When the Li-Cl pair (LiGa–ClO) in β-Ga2O3 (charge +1, spin 1, on the Ga site with 4 O at a mean 1.84 Å and the O site with 3 Ga at a mean 1.91 Å, about Cs symmetry, nucleus: Ga with 4 O at 1.81 to 1.86 Å, 3.26 Å from the atom with the most spin) is calculated with HSE06 (remark: the isotropic part lacks core polarization), the principal ⁶⁹Ga hyperfine value (smallest in size) is -21.5 MHz, the principal ⁶⁹Ga hyperfine value (middle in size) is -22.7 MHz and the principal ⁶⁹Ga hyperfine value (largest in size) is -22.9 MHz.

When Ru on Ga's site in wurtzite GaN (space group P63mc) (charge +2, spin 1/2, about Cs symmetry, nucleus: Ga with 4 N at 1.92 to 2.05 Å, 3.24 Å from the atom with the most spin, mean of 2 alike) is calculated with HSE06 (remark: the isotropic part lacks core polarization), the principal ⁶⁹Ga hyperfine value (smallest in size) is 22.6 MHz, the principal ⁶⁹Ga hyperfine value (middle in size) is 23.1 MHz and the principal ⁶⁹Ga hyperfine value (largest in size) is 43.3 MHz.